KNa$_{2}$NpO$_{4}$ (Fmmm, No. 69); r2SCAN+U; modulus of the Np atomic spin moment with SO coupling: 1.59 μB
Cs$_{3}$Ta$_{2}$OCl$_{10}$ (I4/mmm, No. 139); r2SCAN+rVV10; tantalum electric field gradient (V$_{zz}$): -31.9 ×10²¹ V/m²; η$_{Q}$(Ta): 0.70; absolute value of the nuclear quadrupole coupling constant of tantalum: 2444 MHz; frequency of the uppermost Ta NQR line: 497 MHz; oxygen electric field gradient (V$_{zz}$): -0.29 ×10²¹ V/m²; η$_{Q}$(O): 0.87